Computed values

## the gas-phase ion-pair formation e⁻ + SiCl2BrI → SiClBrI⁺ + Cl⁻ + e⁻
r²SCAN-D4//ωB97X-D3(BJ) results
remark: not checked against measurements
thermochemical reaction threshold ΔE(0 K): 8.40 eV

## the gas-phase dissociative ionization e⁻ + SnF(NH2)3 → SnF(NH2)2⁺ + NH2 + 2 e⁻
B2GP-PLYP-D3(BJ)//ωB97X-D3(BJ) results
remark: not checked against measurements
thermochemical reaction threshold ΔE(0 K): 10.64 eV

## gas-phase dissociative electron attachment e⁻ + Cu(acac)(NH3) → Cu(NH3)⁻ + acac, acac: acetylacetonato
r²SCAN-D4//ωB97X-D3(BJ) results
remark: not checked against measurements
thermochemical reaction threshold ΔE(0 K): 3.75 eV

## gas-phase dissociative electron attachment e⁻ + Mo(NtBu)Br2 → Mo(NtBu)Br⁻ + Br
ωB97M-V//ωB97X-D3(BJ) results
remark: not checked against measurements
thermochemical reaction threshold ΔE(0 K): 2.16 eV

## dissociative ionization of gaseous MgI(OH) into Mg(OH) + I⁺ + 2 e⁻ by electron impact
B2GP-PLYP-D3(BJ)//ωB97X-D3(BJ) results
remark: not checked against measurements
thermochemical reaction threshold ΔE(0 K): 13.69 eV

## dissociative ionization of gaseous ScOCl into ScO + Cl⁺ + 2 e⁻ by electron impact
CCSD(T)//ωB97X-D3(BJ) results
remark: not checked against measurements
thermochemical reaction threshold ΔE(0 K): 17.65 eV

## gas-phase dissociative electron attachment e⁻ + GaEtCl2 → GaEtCl + Cl⁻
ωB97M-V//ωB97X-D3(BJ) results
remark: not checked against measurements
thermochemical reaction threshold ΔE(0 K): 0.77 eV

## electron-induced dipolar dissociation of gaseous CoF2(OH) into CoF2⁺ and OH⁻
ωB97M-V//ωB97X-D3(BJ) results
remark: not checked against measurements
thermochemical reaction threshold ΔE(0 K): 11.55 eV

## gas-phase ion-pair formation e⁻ + Zn(NEtMe) → Zn⁺ + NEtMe⁻ + e⁻
B2GP-PLYP-D3(BJ)//ωB97X-D3(BJ) results
remark: not checked against measurements
thermochemical reaction threshold ΔE(0 K): 9.16 eV

## gas-phase dissociative ionization e⁻ + Cu(nacnac)(PH3) → Cu(nacnac)⁺ + PH3 + 2 e⁻, nacnac: N,N'-dimethyl-2,4-pentanediiminato
r²SCAN-D4//ωB97X-D3(BJ) results
remark: not checked against measurements
thermochemical reaction threshold ΔE(0 K): 7.99 eV

## reaction IrH(CO)(g) + e⁻ → Ir(CO)(g) + H⁻(g)
r²SCAN-D4//ωB97X-D3(BJ) results
remark: not checked against measurements; includes a large, rough spin-orbit shift
thermochemical reaction threshold ΔE(0 K): 2.12 eV

## electron-impact fragmentation of GaH(NH3) gas into the anion GaH⁻ and the cation NH3⁺
CCSD(T)//ωB97X-D3(BJ) results
remark: not checked against measurements
thermochemical reaction threshold ΔE(0 K): 10.39 eV

## electron-induced dipolar dissociation of gaseous IrF(CO) into F⁻ and Ir(CO)⁺
B2GP-PLYP-D3(BJ)//ωB97X-D3(BJ) results
remark: not checked against measurements
thermochemical reaction threshold ΔE(0 K): 9.43 eV

## gas-phase ion-pair formation e⁻ + HfCl(OMe) → HfCl⁺ + OCH3⁻ + e⁻
ωB97M-V//ωB97X-D3(BJ) results
remark: not checked against measurements; the spin-orbit correction may lower a closed shell slightly too much; spin-contaminated
thermochemical reaction threshold ΔE(0 K): 10.84 eV

## fragmentation of an isolated HfCl2(OH) molecule into HfCl2⁻ and OH upon electron attachment
ωB97M-V//ωB97X-D3(BJ) results
remark: not checked against measurements
thermochemical reaction threshold ΔE(0 K): 4.29 eV

## the gas-phase dissociative ionization e⁻ + Sn(NH2)2 → Sn(NH2)⁺ + NH2 + 2 e⁻
CCSD(T)//ωB97X-D3(BJ) results
remark: not checked against measurements
thermochemical reaction threshold ΔE(0 K): 9.84 eV

## gas-phase dissociative electron attachment e⁻ + InH(NEt2) → In(NEt2) + H⁻
r²SCAN-D4//ωB97X-D3(BJ) results
remark: not checked against measurements
thermochemical reaction threshold ΔE(0 K): 0.45 eV

## the gas-phase dissociative ionization e⁻ + Mo(tBu)Cl5 → Mo(tBu)Cl4 + Cl⁺ + 2 e⁻
r²SCAN-D4//ωB97X-D3(BJ) results
remark: not checked against measurements; the neutral has a lower form
thermochemical reaction threshold ΔE(0 K): 14.67 eV

## electron-induced dipolar dissociation of gaseous NO3 into O⁻ and NO2⁺, parent molecule: the neutral radical of the nitrato ligand
CCSD(T)//ωB97X-D3(BJ) results
remark: not checked against measurements
thermochemical reaction threshold ΔE(0 K): 10.11 eV

## the gas-phase ion-pair formation e⁻ + MoOCl(OEt) → MoCl(OEt)⁺ + O⁻ + e⁻
r²SCAN-D4//ωB97X-D3(BJ) results
remark: not checked against measurements
thermochemical reaction threshold ΔE(0 K): 12.54 eV

## gas-phase dissociative ionization e⁻ + InCl3(NMe3) → InCl2(NMe3)⁺ + Cl + 2 e⁻
r²SCAN-D4//ωB97X-D3(BJ) results
remark: not checked against measurements
thermochemical reaction threshold ΔE(0 K): 10.80 eV

## electron-induced dipolar dissociation of gaseous MnCl2 into Cl⁻ and MnCl⁺
r²SCAN-D4//ωB97X-D3(BJ) results
remark: not checked against measurements
thermochemical reaction threshold ΔE(0 K): 8.87 eV

## gas-phase ion-pair formation e⁻ + GaMe2(acac) → GaMe2⁺ + acac⁻ + e⁻, acac: acetylacetonato
PBE0-D3(BJ)//ωB97X-D3(BJ) results
remark: not checked against measurements
thermochemical reaction threshold ΔE(0 K): 7.80 eV

## fragmentation of an isolated ZrF(OH)3 molecule into ZrF(OH)2⁻ and OH upon electron attachment
ωB97M-V//ωB97X-D3(BJ) results
remark: not checked against measurements
thermochemical reaction threshold ΔE(0 K): 4.98 eV

## gas-phase reaction e + W(NH2) → W⁺ + NH2 + 2e
PBE0-D3(BJ)//ωB97X-D3(BJ) results
remark: not checked against measurements; a ground state's spin is unsure
thermochemical reaction threshold ΔE(0 K): 11.28 eV

## gas-phase dissociative ionization e⁻ + Hf(tBu)Cl3 → Hf(tBu)Cl2⁺ (rearranged) + Cl + 2 e⁻
r²SCAN-D4//ωB97X-D3(BJ) results
remark: not checked against measurements
thermochemical reaction threshold ΔE(0 K): 11.89 eV

## gas-phase electron–CFBrI2 collision process yielding the CFI2⁺ fragment ion, a neutral Br atom and 2 free electrons
B2GP-PLYP-D3(BJ)//ωB97X-D3(BJ) results
remark: this method's mean absolute error is over its lab check's limit
thermochemical reaction threshold ΔE(0 K): 10.03 eV

## the gas-phase dissociative ionization e⁻ + BCl(NH2) → B(NH2)⁺ + Cl + 2 e⁻
ωB97M-V//ωB97X-D3(BJ) results
remark: not checked against measurements
thermochemical reaction threshold ΔE(0 K): 12.66 eV

## gas-phase dissociative ionization e⁻ + GeCl2(OiPr) → GeCl(OiPr) + Cl⁺ + 2 e⁻
B2GP-PLYP-D3(BJ)//ωB97X-D3(BJ) results
remark: not checked against measurements
thermochemical reaction threshold ΔE(0 K): 14.71 eV

## dissociative ionization of gaseous RuHF2 into RuF2 + H⁺ + 2 e⁻ by electron impact
PBE0-D3(BJ)//ωB97X-D3(BJ) results
remark: not checked against measurements
thermochemical reaction threshold ΔE(0 K): 15.91 eV

## gas-phase dissociative ionization e⁻ + AsMe2(NHMe) → AsMe(NHMe)⁺ + CH3 + 2 e⁻
CCSD(T)//ωB97X-D3(BJ) results
remark: not checked against measurements
thermochemical reaction threshold ΔE(0 K): 9.13 eV

## e + RuCl2(NH2) → NH2 + RuCl2+ + 2e (dissociative ionization, gas phase)
ωB97M-V//ωB97X-D3(BJ) results
remark: not checked against measurements
thermochemical reaction threshold ΔE(0 K): 11.96 eV